Simulation summary

We ran a mean-field microkinetic model on RPBE//rev-vdW-DF2 (worse than guessing on published processes) on thermal-mode ALD Mo on Mo(110) (precursor: MoF5, co-reactant: N2H4) (doses: 10 Pa for 2 s then 100 Pa for 10 s, with 5 s purges) (remark: this model missed its lab check; saturation is unsure, as dense layers rebuild the surface; etching; that may be false, as this functional puts deposition too far uphill; etching may be this functional's error) and found that its net areal density of Mo atoms added per cycle at 400 °C is -0.50 atoms/nm². We ran a mean-field microkinetic model on RPBE//rev-vdW-DF2 (worse than guessing on published processes) on thermal ALD of MoSi2 on Si-terminated tetragonal MoSi2(112) from Mo((CH3)3CN)2(N(CH3)2)2, then SiCl4, then H2 (doses: 10 Pa for 2 s then 100 Pa for 10 s then 100 Pa for 10 s, with 5 s purges) (remark: this model missed its lab check; growth from the precursor alone may be false; the model has no sink for the precursor's carbon, so any that stays limits growth; saturation is unsure, as dense layers rebuild the surface; no growth of MoSi2; that may be false, as this functional puts deposition too far uphill) and found that its net areal density of Mo atoms added per cycle at 100 °C is 0.00 atoms/nm², its net areal density of Si atoms added per cycle at 100 °C is 0.00 atoms/nm², its net areal density of Mo atoms added per cycle at 200 °C is 0.00 atoms/nm², its net areal density of Si atoms added per cycle at 200 °C is 0.00 atoms/nm², its net areal density of Mo atoms added per cycle at 300 °C is 0.00 atoms/nm² and its net areal density of Si atoms added per cycle at 300 °C is 0.00 atoms/nm². When thermally activated (plasma-free) ALD of Mo3Si on Mo3Si(110) with Si termination, exposures in the order MoF5, SiH4, H2 (doses: 10 Pa for 2 s then 100 Pa for 10 s then 100 Pa for 10 s, with 5 s purges) is calculated with a mean-field microkinetic model on optB88-vdW//rev-vdW-DF2 (worse than guessing on published processes) (remark: this model missed its lab check; growth from the precursor alone may be false; some by-products' volatility is assumed; saturation is unsure, as dense layers rebuild the surface; self-limited growth, off the film's composition; the amount may depend on the film's assumed reach; the outcome rests on a by-product's vapour pressure, which is very unsure), the net areal density of Mo atoms added per cycle at 200 °C is 18 atoms/nm² and the net areal density of Si atoms added per cycle at 200 °C is 35 atoms/nm².